DFT results

According to LAK ΔSCF on r2SCAN geometries, a Zn atom (neighbours O at 1.94, 1.97 and 2.01 Å; H at 1.63 Å; nearest metal Zn at 2.86 Å; 1.63 Å from the defect) at an O vacancy holding two H (charge 0; as two H on metals; the missing O was bonded to 2 In and 2 Zn; nearest metals Zn at 2.1 Å, Zn at 2.1 Å, In at 2.2 Å, In at 2.8 Å and Zn at 3.2 Å) in amorphous oxide of In and Zn in the atomic ratio 1:5 (remark: not checked against measurements; a learned potential made the glass) has a ΔEB(Zn 2p) with respect to the pristine-film Zn average of 0.02 eV.
According to HSE06 ΔSCF on r2SCAN geometries, a Zn atom (neighbours O at 1.99, 1.99 and 2.02 Å; H at 1.66 Å; nearest metal Zn at 2.66 Å; 1.66 Å from the defect) at an O vacancy holding one H (charge -1; as H on metal; the missing O was bonded to 2 Ga and 1 Zn; nearest metals Ga at 1.5 Å, Ga at 1.7 Å, Zn at 2.1 Å, Zn at 3.2 Å and Zn at 3.4 Å) in amorphous In-Ga-Zn-O (In:Ga:Zn = 1:1:2) (remark: not checked against measurements; a learned potential made the glass; metals trap two of the electrons, and in HSE06 such forms are almost never as stable as charge +1; without the cell's charged background, about 0.2 eV higher per unit of positive charge) has a ΔEB(Zn 2p) with respect to the pristine-film Zn average of 0.10 eV.